With EAM (force field), we obtain for NiCoFe₂ (P4/mmm, no. 123) (remark: doubtful: it relaxed to a cell whose proportions differ from the given one's by over 8%) a min. optical phonon freq. at Γ (imag. as negative) of 192.1 cm-1.
Calculations on Zr₃Si₃N₈ (R3, no. 146) with PET-MAD-S 1.6 (machine-learned potential) yield a min. optical phonon freq. at Γ (imag. as negative) of 110.5 cm-1.
With PBEsol, we obtain for InKTe₂ (I4/mcm, no. 140) (in the TlInTe₂ lattice) a min. optical phonon freq. at Γ (imag. as negative) of 45.41 cm-1.
With PBE+D3(BJ), we obtain for 1T-TiTe2 (P-3m1) (+3% biaxial strain in the (0001) plane) a min. optical phonon freq. at Γ (imag. as negative) of 100.7 cm-1.